Calculated properties

Formula & System & Theory & Remark & Result \\
\hline
reaction Ni(CH2CHCH2)(Cp)* → Ni(CH2CHCH2)* + (Cp)* on Ni-terminated δ-Ni2Si(100) (axes b < a < c) precovered with 2.9 N(CH3)2 per nm² & supercell area of 1.05 nm² & harmonic transition-state theory on optB88-vdW//rev-vdW-DF2 & the same calculation in rev-vdW-DF2 missed its lab check on clean surfaces' barriers; the layer rearranges into a higher form than its reference, and a lower one may exist; an adsorbate's ring lies on the surface, and has nearly left its metal; the barrier may be too high, as the path starts above the reactants' lowest state; may be too fast, as any rise to the separated fragments isn't counted & decadic logarithm of the forward rate coefficient in s⁻¹ at 200 °C 2.4; decadic logarithm of the forward rate coefficient in s⁻¹ at 300 °C 4.3; decadic logarithm of the forward rate coefficient in s⁻¹ at 400 °C 5.6 \\
AlH(CH$_3$)$_2$Cl* dissociating to Al(CH$_3$)$_2$Cl* + H* on Al/Cu-terminated η2-CuAl(001) (b < c < a) & - & harmonic transition-state theory on rev-vdW-DF2 & this method missed its lab check on barriers & decadic logarithm of the forward rate coefficient in s⁻¹ at 200 °C 6.2; decadic logarithm of the forward rate coefficient in s⁻¹ at 300 °C 7.2; decadic logarithm of the forward rate coefficient in s⁻¹ at 400 °C 7.9; log10 of the reverse rate constant in s⁻¹ at 300 °C, per site at unit coverages 8.1 \\
the reaction (CH3)2NNH2* → N(CH3)2* + NH2* on Ir(111) precovered with 2.9 CH2CHCH2 per nm² & 1.03 nm² cell & harmonic transition-state theory on RPBE//rev-vdW-DF2 & the layer rearranges into a higher form than its reference, and a lower one may exist; may be too fast, as any rise to the separated fragments isn't counted; the reactant is unbound in this method, so this means little & decadic logarithm of the forward rate coefficient in s⁻¹ at 200 °C 9.1; decadic logarithm of the forward rate coefficient in s⁻¹ at 300 °C 9.8; decadic logarithm of the forward rate coefficient in s⁻¹ at 400 °C 10.2 \\
the reaction Ru(dmbd)(CO)3* → Ru(CO)3* + dmbd* on Ru(10-15) & dmbd: 2,3-dimethylbutadiene & harmonic transition-state theory on rev-vdW-DF2 & this method missed its lab check on barriers; it probably has a faster way to split; DFT didn't follow the whole path & decadic logarithm of the forward rate coefficient in s⁻¹ at 200 °C 7.8; decadic logarithm of the forward rate coefficient in s⁻¹ at 300 °C 8.8; decadic logarithm of the forward rate coefficient in s⁻¹ at 400 °C 9.5; log10 of the reverse rate constant in s⁻¹ at 300 °C, per site at unit coverages -0.7 \\